First-principles data

| Compound | Case | Method | Remark | Total binding energy of the two coadsorbed reactants relative to the free molecules and surface (negative if bound) [eV] |
|---|---|---|---|---|
| amorphous SiO2 bearing 2.1 trimethylsiloxy groups and 2.1 OH groups per nm² | etch step (*O)3Si(OH) + HF(g) + NH3(g) → (*O)3SiF + H2O(g) + NH3(g) (HF replacing OH, with NH3 as the proton's relay), initial coordination shell of the reacting Si: 4 O at 1.60, 1.61, 1.62 and 1.65 Å, scissile bond 1.62 Å, supercell area 1.45 nm² | HSE06-D3(BJ)//r2SCAN+rVV10 with a ωB97M-V cluster correction | not checked against measurements; a proton is already shared or passed in the adsorbed state; one patch of a glass that a learned potential made; one site of one small amorphous model | -1.31 |